First-principles data

Ca2Pt4AlGe3 (P-4m2) was studied in r2SCAN, where its minimum Pt–Ge interatomic distance equals 2.45 Å, its minimum Pt–Al interatomic distance equals 2.53 Å and its minimum Ca–Ge interatomic distance equals 3.20 Å.
C4H12BrN (P4/nmm) was studied in r²SCAN+rVV10, where its minimum C–H interatomic distance equals 1.09 Å, its minimum C–N interatomic distance equals 1.49 Å and its minimum H–Br interatomic distance equals 2.82 Å.
Rb3TlO3 (P2_1/c) was studied in r2SCAN, where its minimum Tl–O interatomic distance equals 2.12 Å and its minimum Rb–O interatomic distance equals 2.70 Å.
KCeTeBr2 (Cmcm) was studied in r²SCAN+rVV10, where its minimum Ce–Br interatomic distance equals 2.88 Å, its minimum Ce–Te interatomic distance equals 3.20 Å and its minimum K–Br interatomic distance equals 3.29 Å.
RbPu2SbS8 (Cm) was studied in r²SCAN+rVV10, where its nearest-neighbour spacing d(S–S) equals 2.06 Å, its minimum Sb–S interatomic distance equals 2.44 Å, its minimum Pu–S interatomic distance equals 2.70 Å and its minimum Rb–S interatomic distance equals 3.22 Å.
Within r2SCAN, Sc6BiAs2S3 (C2/m) is found to have a minimum Sc–S interatomic distance of 2.57 Å, a minimum Sc–As interatomic distance of 2.69 Å and a minimum Sc–Bi interatomic distance of 2.87 Å.
Within r²SCAN+rVV10, C18H18Cu3N18Na2O6 (P-1) is found to have a minimum Na–O interatomic distance of 2.26 Å.
V6O7F5 (P1) was studied in r²SCAN+U, where its minimum V–O interatomic distance equals 1.84 Å and its minimum V–F interatomic distance equals 1.99 Å.